1. Ge1 N2 Sr6 [C2/m, #12]: DFT (r2SCAN) shortest distance between two atoms 2.529 Å